* 1T-TiSe2 (space group P-3m1), at 4 GPa, started as octahedral (1T): RPA@r2SCAN enthalpy with the R-3m phase taken as zero -82.18 meV per atom
* selenium (Se) (space group #12), at 8 GPa: rVV10 (remark: doubtful: the k-mesh, or the interpolation on it, may be too coarse) enthalpy with the R-3m phase taken as zero 18.62 meV per atom